With r²SCAN, we obtain for tetragonal PbCdS2 (space group P4/mmm, no. 123) (remark: doubtful: it includes the strain energy of another functional's geometry) a PbS–CdS mixing energy (Fm-3m endmembers as reference) of 75.38 meV/atom.